[r2SCAN] BaBi4Cs4Sr3 (I-42m), biaxially strained by -0.8% in the (001) plane: strain energy per atom = 0.457 meV/atom, average in-plane stress (σxx + σyy)/2 (tensile > 0) = -0.178 GPa
[PET-OMat-S (machine-learned potential)] tantala (Pmmn), -3% (001) biaxial strain, out-of-plane dimension fixed: strain energy per atom = 44.84 meV/atom, average in-plane stress (σxx + σyy)/2 (tensile > 0) = -17.62 GPa
[PBEsol] F8MgSrZn2 (Cmmm), biaxially strained by +0.8% in the (001) plane: strain energy per atom = 0.702 meV/atom, average in-plane stress (σxx + σyy)/2 (tensile > 0) = 1.066 GPa
[vdW-DF-cx] montroydite (mercury(II) oxide) (Pnma), +3.38% [100]/[001] shear strain (remark: doubtful: it relaxed to a cell whose proportions differ from the given one's by over 8%): strain energy per atom = 1.285 meV/atom, shear component of the stress tensor = 0.830 GPa